DFT results

Ba3InSb2O9 (P-3m1) | r2SCAN meta-GGA | unsigned quadrupole coupling constant (QCC) of Sb 13.9 MHz | position of the highest-frequency peak in the antimony NQR spectrum 4.16 MHz
monoclinic Pd<sub>8</sub>Ga<sub>2</sub>Sb (C2/m) | r2SCAN meta-GGA | unsigned quadrupole coupling constant (QCC) of Sb 134 MHz | position of the highest-frequency peak in the antimony NQR spectrum 39.4 MHz